First-principles data

Ti on Al's site in Ga7AlAs8 (space group F-43m) (an ordered alloy) was studied in DD-RSH-CAM (remark: this method missed its lab check), where its highest stable charge equals 1 e and its lowest stable charge equals -1 e. Within r2SCAN on HSE06 geometries, Mg on Ga's site next to Mg on Ga's site in β-Ga2O3 (space group C2/m) (charge 0, spin 1, on the Ga site with 4 O at a mean 1.84 Å and the Ga site with 6 O at a mean 2.00 Å, about C1 symmetry, nucleus: Mg with 4 O at 1.87 to 1.99 Å, part of the defect, 1.97 Å from the atom with the most spin) is found to have a quadrupole coupling eQVzz/h of ²⁵Mg of -16.3 MHz and a net spin on the atom (in its Voronoi cell) of -0.008 electrons. Within r2SCAN, a Ga atom (with a share of the trapped electrons; neighbours O at 1.87, 1.89 and 1.91 Å; nearest metal In at 2.74 Å; 1.62 Å from the defect) at an O vacancy (charge 0; the missing O was bonded to 1 In and 2 Ga; nearest metals Ga at 1.6 Å, Ga at 2.1 Å, In at 2.2 Å, Ga at 3.0 Å and Ga at 3.3 Å) in amorphous In-Ga oxide (In:Ga = 1:5) (remark: such values missed their lab check; a learned potential made the glass) is found to have a quadrupole coupling C_Q of ⁷¹Ga of 23.9 MHz and a field-gradient asymmetry η of 0.13. Within optB88-vdW//rev-vdW-DF2, the reaction CH3CH2I* → CH2CH2I* + H* on Rh(111) precovered with 1.9 (EtCp) per nm² (1.57 nm² cell) (remark: the same calculation in rev-vdW-DF2 missed its lab check on clean surfaces' barriers; the barrier may be too high, as the path starts above the reactants' lowest state; only an estimate, as no saddle converged; a reactant or product has no intact minimum; further bonds break past the saddle) is found to have an activation barrier from the adsorbed reactant of 1.10 eV. One impact of a neutral 25 eV Ar atom on chlorinated monoclinic HfO2(-111), with 2.3 terminal Cl and 6.9 bridging Cl per nm² (incident along the normal, aimed at a point 0.1 Å from the middle of the widest gap between the top atoms, on a line that passes 0.14 Å from O 0.6 Å below the top and 1.89 Å from Hf 0.1 Å below the top, slab at 0 K, depths below the host's highest atom, negative above it) was studied in r2SCAN molecular dynamics (remark: the total energy wasn't well conserved; one trajectory, not a mean), where its kinetic energy of the slab (at 1.2 fs) equals 0.00 eV, its kinetic energy of the slab (at 7.1 fs) equals 0.00 eV, its kinetic energy of the slab (at 13 fs) equals 0.00 eV, its kinetic energy of the slab (at 19.1 fs) equals 0.04 eV, its kinetic energy of the slab (at 25.4 fs) equals 0.29 eV and its kinetic energy of the slab (at 32.1 fs) equals 1.17 eV. a pristine free-standing h-BN monolayer with one C atom on its surface was studied in r2SCAN+rVV10 (remark: bonds of the sheet break open; a trap on the path costs more to leave; the atom probably desorbs more easily than it passes; assumes that the spin changes freely), where its zero-point correction to the barrier to pass through the sheet from where it lands equals 0.07 eV. Within HISS, a substitutional fluorine impurity (F_O) in an amorphous oxide of In and Zn in the atomic ratio 1:5 (remark: a learned potential made the glass; not checked against measurements; the sites that gave a value needn't be typical; some of the neutral vacancies are shallow in r2SCAN, and may ionise in a larger cell) is found to have a standard deviation over sites of the Fermi level, counted upwards from the conduction band minimum, at which the ion takes two electrons and parts into a neutral O vacancy and a distant ion (charge +1) of 0.38 eV. Within PBEsol, the band of the symmetric N-H stretch of NH2 bonded to Hf (one mode per cell) at the reacting site after the step O-HfI3* + NH3 → O-HfI2(NH2)* + HI (earlier: HfI4 binds at O-H and loses I as HI) on SiO2(101) (α-cristobalite, 4.9 single silanols/nm²) (1.6 nm² cell) (remark: not checked against measurements; another conformer than in r2SCAN+rVV10; the product may have lower forms) is found to have an infrared intensity (per cell, field normal to the surface) of 0.3 km/mol.